Simulation summary

Q: What does PBE-D4 give for ATO-type GaPO4 with Ge and a proton?
A: The host–guest binding energy for NH3 is 126 kJ/mol, the host–guest binding energy for H2O is 73.0 kJ/mol, the host–guest binding energy for PH3 is 55.0 kJ/mol and the pore-limiting diameter (PLD) is 3.9 Å.

Task: estimate the DFT code (rVV10) result for protonated Si-containing BPO4 with the ATS framework.
Answer: host–guest binding energy for NH3 140 kJ/mol, host–guest binding energy for H2O 62.7 kJ/mol, host–guest binding energy for PH3 55.6 kJ/mol and pore-limiting diameter (PLD) 5.2 Å